Calculated properties

Calculations on Mn1 O3 Zr1 in No. 161 with r²SCAN yield a net magnetic moment μ of 0.00 Bohr magnetons per atom.